Ba2MgO3 (C2/c) | HSE | calculated band gap 5.08 eV
BaAu9In2 (R-3m) | r²SCAN | calculated band gap 0.00 eV